Computed values

rhombohedral Ga5Mg (R32, no. 155), neutral Ga vacancy (V_Ga) (next to 10 Ga and 2 Mg), 24-atom cell
functional: HISS
density of states within about 0.4 eV of the Fermi level: 0.322 states/eV per atom

tetragonal CoCuLuP2(100) slab (I-4m2, no. 119), 7.5 Å film
functional: PBEsol
surface energy: 1.7 J/m²